Simulation summary

optB88-vdW//r2SCAN+rVV10 gives the reaction [C4H9N]H* + Hf(NMe2)4 → [C4H9N]Hf(NMe2)3* + HNMe2 (Hf(NMe2)4 = tetrakis(dimethylamido)hafnium) at a full inhibitor layer of butylamine (bound by BuNH2 → C4H10N* + ½ H2; 2.5 per nm²) on bare ruthenium(0001) (1.57 nm² surface unit cell) (remark: not checked against measurements; the separated products may be too high) a ΔE<sub>r</sub> for non-interacting reactants going to non-interacting products of -0.02 eV. rev-vdW-DF2//r2SCAN+rVV10 predicts that the reaction NMe2* → NMe* + CH3* (ligand's decomposition on a metal; following HNMe2 → NMe2* + H) on adsorbate-free Mo(110) (surface cell area 1.12 nm²) (remark: not checked against measurements) has a reaction energy of -1.34 eV and an E<sub>rxn</sub> to the product, at the best site located of -1.48 eV. optB88-vdW//rev-vdW-DF2 predicts that hydrogen transfer from CH<sub>3</sub>NH<sub>2</sub>* to the Sc/Si-terminated ScSi(010) surface (c < a < b axis convention) to give CH<sub>3</sub>NH* and H* (remark: not checked against measurements; the program warned about an electronic state) has a ΔE<sub>rxn</sub> (species adsorbed separately) of -0.67 eV. RPBE//r2SCAN+rVV10 predicts that the reaction Ga(C2H5)3(g) → Ga(C2H5)2* + C2H5* (dissociative adsorption; the two halves go to facing atoms of two dimer rows) at whichever two nearby dimer atoms give the lowest path (bare Si and bare Si) on clean Si(001)-2×1 (2.36 nm² cell) (remark: not checked against measurements; a state with two lone dangling bonds may have a lower, spin-polarized form) has an overall reaction energy, from the separated reactants to the product of -1.48 eV. optB88-vdW//rev-vdW-DF2 gives the reaction N2O* → N2* + O* on Ni(111) (remark: not checked against measurements) a ΔE<sub>rxn</sub> (species adsorbed separately) of -2.78 eV. rev-vdW-DF2 gives CH<sub>2</sub>NH_ad → CHNH_ad + H_ad on Al-terminated γ-TiAl (110) (remark: not checked against measurements) a ΔE<sub>rxn</sub> (species adsorbed separately) of -0.42 eV. HSE06-D3(BJ)//r2SCAN+rVV10 gives the reaction N-H* + MoOF4 → N-MoF4(OH)* on NH<sub>2</sub>/NH-terminated amorphous Si<sub>3</sub>N<sub>4</sub> (4.3 NH<sub>2</sub>/nm², 4.3 NH/nm²) (1.16 nm² surface unit cell) (remark: not checked against measurements; its edge-sharing tetrahedra may be unusually reactive; one patch of a glass that a learned potential made; the slab has a lower form) an energy change of reaction from isolated reactants to adsorbed products of -0.30 eV. r2SCAN+rVV10//rev-vdW-DF2 predicts that SiFI(ads) → SiF(ads) + I(ads) on Si-terminated tetragonal MoSi<sub>2</sub>(112) (remark: not checked against measurements; the surface itself rearranges) has a ΔE<sub>rxn</sub> (species adsorbed separately) of -0.27 eV. RPBE//rev-vdW-DF2 gives surface decomposition of CH<sub>3</sub>I* to CH<sub>3</sub>* + I* on the Al termination of Al<sub>3</sub>Ta(110) (remark: not checked against measurements) a ΔE<sub>rxn</sub> (species adsorbed separately) of -1.59 eV. r2SCAN+rVV10 predicts that the etch step *AlF2 + HF(g) → *AlF2-F + H (on 1 O) (HF splitting its H-F bond; once the site has reacted with 2 HF) on bare α-Al2O3(0001) (1.37 nm² cell) (remark: not checked against measurements) has a reaction energy ΔE<sub>r</sub> from the isolated reactants to the product of -3.48 eV. rev-vdW-DF2//r2SCAN+rVV10 predicts that the reaction [CH2O]* + HfCp2Me2 → Me* + [CH2O]Hf(C5H5)2Me* (HfCp2Me2 = bis(cyclopentadienyl)dimethylhafnium) at a full inhibitor layer of trimethoxy(propyl)silane (bound by Si(nPr)(OMe)3 → SiC5H13O2* + CH2O* + ½ H2; 2.0 per nm²) on bare tungsten(110) (1.48 nm² surface unit cell) (remark: not checked against measurements) has an energy change of reaction from isolated reactants to adsorbed products of 0.65 eV. r2SCAN+rVV10//rev-vdW-DF2 gives the dissociation of adsorbed CH<sub>4</sub> into adsorbed CH<sub>3</sub> and H on Pt(111) (remark: not checked against measurements) a ΔE<sub>rxn</sub> (species adsorbed separately) of -0.29 eV.